Calculated properties

## gaseous WOF4(NHMe2)⁻, doublet, anion of: (dimethylamine)tetrafluorooxotungsten
ωB97X-D3(BJ) results
distance between W and O: 1.698 Å
shortest center-to-ligand W-F distance: 1.953 Å
longest center-to-ligand W–F distance: 1.968 Å
distance between W and N: 2.484 Å
smallest ∠(F–W–F): 87 °
maximum F-W-F angle: 154 °

## gas-phase formation of W(CH3O)F5 and HF from WF6 and CH3OH by protonolysis
ωB97X-D3(BJ) results
length of the newly formed W–O bond in the first product: 1.81 Å
Mayer's bond order for the new tungsten-oxygen bond in the first-listed product: 1.31
q_W (Hirshfeld, product 1): 0.94 e
H–F internuclear separation for the new bond in the second-listed product: 0.93 Å
MBO(H–F) for the new bond in the second product: 0.97

## 1st TS for W-O cleavage with HF2⁻(aq) as the etching species and the WO2(OH)-OWO2OH cluster standing in for WO3, 3 further explicit waters, etchant at 1 mol/L, a path on which the metal first binds the new group; at this point: W-F forms
B3LYP-D4/C-PCM results
W–O(leaving group) distance: 1.839 Å
imaginary frequency magnitude: 92 cm^-1
bond-forming W–F distance: 2.952 Å
entering group–reaction centre–leaving group angle: 77 °

## gaseous WOCl4(SMe2)
PBE0-D3(BJ) results
central-atom-to-ligand W-O distance: 1.670 Å
shortest W–Cl bond distance between the central atom and a ligand: 2.290 Å
longest W–Cl distance from central atom to ligand: 2.311 Å
central-atom-to-ligand W-S distance: 2.885 Å
partial charge on the central W from IAO population analysis: 1.50 e
q(W) of the central atom from Bader analysis: 2.67 e